DFT results

At the r2SCAN + T-matrix level, As substituting for Si (As(Si)) in 4H-SiC (polytype 4H, cubic (k) Si lattice site, charge state q = +1) (remark: not checked against measurements; the defect's scattering is probably a little low; a weak resonance can come from the cell's size) shows a phonon frequency at the scattering resonance of 6.5 THz. At the HSE06 (partly with r2SCAN force constants) + T-matrix level, Zr substituting for Si (Zr(Si)) in zinc-blende GeSi (modeled as ordered, uncharged defect, with off-centering of the zirconium atom) (remark: not checked against measurements; from a small supercell, whose images affect the defect strongly; the real, disordered material conducts heat much less well) shows a phonon frequency at the scattering resonance of 2.0 THz.